compound  case  theory  remark  result
HfO2:(Y,V) in the polar Pca2₁ phase, on 6.25% and 6.25% of cation sites respectively  no applied stress, one SQS realization with cell contents Hf28Y2V2O64  HSE06 on r2SCAN+rVV10 geometries  not checked against measurements  computed band gap (counting any defect levels) 3.11 eV
In-Ga-Zn oxide (amorphous, 1:3:2 metal atomic ratio)  O atom (bonded to 1 In, 1 Ga and 1 Zn; 2.77 Å from the defect) at an O vacancy with one H 3.9 Å away (charge -1; as H on metal; the missing O was bonded to 1 Ga and 3 Zn; the metals nearest to the vacant site are Ga at 1.6 Å, Zn at 1.6 Å, Ga at 2.0 Å, Ga at 3.2 Å and Ga at 3.3 Å)  LAK on r2SCAN geometries  such values missed their lab check; a learned potential made the glass; it may ionize in a larger cell; metals trap two of the electrons, and in HSE06 such forms are almost never as stable as charge +1  oxygen-17 quadrupolar coupling C_Q 3.63 MHz